Calculated properties

| Formula | Space group | Case | Method | Result |
|---|---|---|---|---|
| Ta5Fe | P4/mmm, tetragonal | - | MACE-MPA-0 (machine-learned potential) | lowest optical-branch frequency at the BZ center (negative for an imaginary mode) 58.11 cm-1 |
| PbHgS2 | P3m1, trigonal | at the lattice parameters of CdHgS2 | DFT-r2SCAN | lowest optical-branch frequency at the BZ center (negative for an imaginary mode) -47.40 cm-1 |
| BaSrPtCl | P2_1/m, monoclinic | - | DFT-HSE06 | lowest optical-branch frequency at the BZ center (negative for an imaginary mode) 47.08 cm-1 |
| Li2MgCdBiSb | Pmm2 | +1.8% shear strain between [001] and [100] | DFT-PBEsol | lowest optical-branch frequency at the BZ center (negative for an imaginary mode) 44.75 cm-1 |
| RbAg2YCl6 | R-3, rhombohedral | - | DFT (LDA) | lowest optical-branch frequency at the BZ center (negative for an imaginary mode) 27.71 cm-1 |
| Pb4SSe2Te | R3m, rhombohedral | - | DFT-PBEsol | lowest optical-branch frequency at the BZ center (negative for an imaginary mode) 36.91 cm-1 |
| ω-niobium metal | P6/mmm, hexagonal | uniaxially strained by -1.5% along [1-100] | DFT-PBEsol | lowest optical-branch frequency at the BZ center (negative for an imaginary mode) -174.6 cm-1 |
| BaCaZnMg | F-43m, cubic | - | DFT-PBEsol | lowest optical-branch frequency at the BZ center (negative for an imaginary mode) 63.51 cm-1; electronic mean free path ℓ at room temperature 3.929 nm |
| NaO3 | Imm2 | - | DFT-HSE06 | lowest optical-branch frequency at the BZ center (negative for an imaginary mode) 169.3 cm-1 |
| NbMoAl | Imma | - | DFT-PBEsol | lowest optical-branch frequency at the BZ center (negative for an imaginary mode) 90.01 cm-1; EPC constant λ 0.532; electronic mean free path ℓ at room temperature 3.600 nm |
| WHfMo2S8 | P-6m2, hexagonal | at the lattice parameters of WTiMo2S8 | rVV10 | lowest optical-branch frequency at the BZ center (negative for an imaginary mode) 15.83 cm-1 |
| TiZrSnSe6 | R3 | on the lattice of HfZrSnSe6 | r2SCAN+rVV10 | lowest optical-branch frequency at the BZ center (negative for an imaginary mode) 34.23 cm-1 |
| Hf2WN3 | Immm, orthorhombic | at the lattice parameters of Hf2CrN3 | PET-OMat-S (machine-learned potential) | lowest optical-branch frequency at the BZ center (negative for an imaginary mode) -156.6 cm-1 |
| Li2BaCdSb2 | C2/m, monoclinic | - | DFT-PBEsol | lowest optical-branch frequency at the BZ center (negative for an imaginary mode) 57.56 cm-1 |
| MnPd2PtO6 | Cmmm | -0.75% biaxial strain in the (001) plane | DFT-r2SCAN | lowest optical-branch frequency at the BZ center (negative for an imaginary mode) 129.8 cm-1 |
| CaTiPt2Ge | I-4m2, tetragonal | - | DFT-PBEsol | lowest optical-branch frequency at the BZ center (negative for an imaginary mode) 90.30 cm-1; phonon-limited in-plane resistivity ρ_ab at room temperature 42.40 μΩ·cm; phonon resistivity ρ_ph parallel to c at room temperature 49.32 μΩ·cm; EPC constant λ 0.431; electronic mean free path ℓ at room temperature 3.650 nm |
| Be6S5O | P31m, trigonal | ε_biax = +1.6% in the (0001) plane, all other strains zero | r2SCAN+D3(BJ) | lowest optical-branch frequency at the BZ center (negative for an imaginary mode) 182.8 cm-1; average high-frequency dielectric constant 4.850; orientationally averaged refractive index in the long-wavelength limit 2.202; optical anisotropy Δn (n_e − n_o) 0.015 |
| CoCu5 | Cmmm, orthorhombic | - | DFT-PBEsol | lowest optical-branch frequency at the BZ center (negative for an imaginary mode) 160.8 cm-1 |
| BiSbS2F2 | Pmn2_1, orthorhombic | - | HSE06+D3(BJ) | lowest optical-branch frequency at the BZ center (negative for an imaginary mode) -117.1 cm-1 |
| NbRh5 | Cmmm, orthorhombic | (001) biaxial strain, ε = +1.2% | DFT-r2SCAN | lowest optical-branch frequency at the BZ center (negative for an imaginary mode) 135.7 cm-1 |
| FeCo2Ga | Fm-3m | +0.75% uniaxial strain along [111] | DFT-PBEsol | lowest optical-branch frequency at the BZ center (negative for an imaginary mode) 214.2 cm-1 |
| FeMn3B2 | Fmm2, orthorhombic | (001) biaxial strain, ε = +1% | DFT-PBEsol | lowest optical-branch frequency at the BZ center (negative for an imaginary mode) 248.2 cm-1 |
| Li2CdSiSe3Te | Cm, monoclinic | - | DFT-PBEsol | lowest optical-branch frequency at the BZ center (negative for an imaginary mode) 44.97 cm-1; average high-frequency dielectric constant 6.365; orientationally averaged refractive index in the long-wavelength limit 2.523 |
| W2RhAg | I4/mmm, tetragonal | - | DFT-HSE06 | lowest optical-branch frequency at the BZ center (negative for an imaginary mode) 94.09 cm-1 |
| In2Ga3NAs4 | R3m | - | PET-MAD-S 1.6 (machine-learned potential) | lowest optical-branch frequency at the BZ center (negative for an imaginary mode) 36.47 cm-1 |
| NiAs-type AuSn | - | uniaxially strained by +0.5% along [0001] | rev-vdW-DF2 | lowest optical-branch frequency at the BZ center (negative for an imaginary mode) 48.38 cm-1 |
| CrRh4 | I4/m, tetragonal | - | DFT-PBEsol | lowest optical-branch frequency at the BZ center (negative for an imaginary mode) 164.4 cm-1 |
| NaF (sodium fluoride) | I4/mmm, tetragonal | - | DFT (LDA) | lowest optical-branch frequency at the BZ center (negative for an imaginary mode) 103.0 cm-1 |
| NaS3 | Imm2 | - | DFT-HSE06 | lowest optical-branch frequency at the BZ center (negative for an imaginary mode) 99.24 cm-1 |
| D019 Fe3Ga | - | uniaxially strained by +0.8% along [0001] | PET-OMat-S (machine-learned potential) | lowest optical-branch frequency at the BZ center (negative for an imaginary mode) 127.5 cm-1 |
| TiTaV2Ge2 | P4mm, tetragonal | - | DFT-PBEsol | lowest optical-branch frequency at the BZ center (negative for an imaginary mode) 94.32 cm-1 |
| Cd2ZnSSe2 | P3m1, trigonal | - | PBEsol+D3(BJ) | lowest optical-branch frequency at the BZ center (negative for an imaginary mode) 27.84 cm-1 |